DFT results

| compound | space group | system | functional | remark | result |
|---|---|---|---|---|---|
| Cr$_{5}$Sn | Cmmm, #65 | - | TPSS | doubtful: it includes the strain energy of another functional's geometry | energy of formation 0.19 eV/atom |
| Cu4Sn2BiSb | P-6m2 | 1 + 1 superlattice | r2SCAN meta-GGA | - | volume 19.5 Å³/atom |
| Ca$_{4}$CdPb$_{2}$ | R$\bar{3}$m, #166 | - | WC | - | volume 31.2 Å³/atom |
| CrAs$_{2}$ | P6$_{3}$/mmc, #194 | - | DFT-LDA | - | volume 16.4 Å³/atom |
| KGdSeS | P2/m, #10 | - | HSE06 hybrid DFT | - | calculated band gap 2.55 eV |
| B2 Mo$_{0.5}$W$_{0.5}$ | Pm$\bar{3}$m, #221 | m/n superlattice, m = 1, n = 1 | DFT-LDA | - | volume 15.2 Å³/atom |
| Mo$_{3}$Mg | Pm$\bar{3}$n, #223 | - | r2SCAN meta-GGA | - | energy of formation 0.28 eV/atom |
| Sb2SSe2 | - | sheet, two layers, parallel, Se over S | HSE03 | - | electron affinity 4.86 eV |
| TiNbFe$_{3}$Pt$_{3}$ | Pmmm, #47 | m/n superlattice, m = 2, n = 2 | DFT (PBEsol) | - | density 13.67 g/cm³; mean distance to the nearest neighbour 2.613 Å; lattice constant a 3.783 Å; lattice constant b 3.831 Å; lattice constant c 14.97 Å; mean distance from Nb to its 12 nearest neighbours 2.685 Å |
| MoWCoNi | P4/mmm | 2 + 2 superlattice | SevenNet-l3i5 (machine-learned potential) | - | volume 13.3 Å³/atom |
| BaSrCa2Ag2 | Amm2 | 1 + 1 superlattice | DFT-LDA | - | density of states within about 0.4 eV of the Fermi level 0.876 states/eV per atom |
| Ag$_{4}$PtAu | P$\bar{3}$m1, #164 | m/n superlattice, m = 1, n = 1 | r2SCAN meta-GGA | - | density of states within about 0.4 eV of the Fermi level 0.299 states/eV per atom |
| La$_{2}$PdPtGa$_{2}$N$_{2}$ | P$\bar{4}$m2, #115 | m/n superlattice, m = 1, n = 1 | HSE06 hybrid DFT | - | density of states within about 0.4 eV of the Fermi level 0.246 states/eV per atom |
| TiTe | P$\bar{6}$m2, #187 | - | DFT (PBEsol) | - | energy of formation -0.72 eV/atom |
| Zr$_{4}$In$_{2}$AlGa | Cmmm, #65 | m/n superlattice, m = 1, n = 1 | MACE-MPA-0 (machine-learned potential) | - | shear modulus (Hill average) 45.75 GPa; Young's modulus (Hill average) 118.8 GPa; Poisson's ratio (Hill average) 0.298; longitudinal speed of sound in a polycrystal 4.789 km/s; transverse speed of sound in a polycrystal 2.569 km/s; elastic Debye temperature 311.1 K |
| Sc$_{3}$BiSbTe | P2/c, #13 | m/n superlattice, m = 2, n = 2 | r²SCAN+SOC | - | density of states within about 0.4 eV of the Fermi level 0.446 states/eV per atom |
| ordered Mo$_{0.5}$W$_{0.5}$Cr$_{2}$ | F$\bar{4}$3m, #216 | m/n superlattice, m = 1, n = 1 | PET-MAD-S 1.6 (machine-learned potential) | - | volume 12.8 Å³/atom |
| 2H-NbS2 | P63/mmc | - | rVV10 | - | density of states within about 0.4 eV of the Fermi level 0.731 states/eV per atom |
| Zr$_{2}$Ge | I4/mcm, #140 | - | SCAN | - | calculated band gap 0.00 eV |
| Rb$_{2}$TiCl$_{5}$ | P4/mmm, #123 | - | r2SCAN meta-GGA | - | energy of formation -2.11 eV/atom |
| TaTiNbMo$_{3}$ | P2/m, #10 | m/n superlattice, m = 1, n = 1 | DFT (PBEsol) | - | volume 16.1 Å³/atom |
| KNaCu2Se2 | P-3m1 | - | DFT (PBEsol) | - | bulk modulus 42 GPa |
| BiSbNb$_{2}$O$_{8}$ | Cm, #8 | m/n superlattice, m = 2, n = 2 | MS0 | - | median energy of the optical transitions 5.942 eV |
| LiPdCu6 | P4/mmm | 1 + 1 superlattice | DFT (PBEsol) | - | bulk modulus 139 GPa |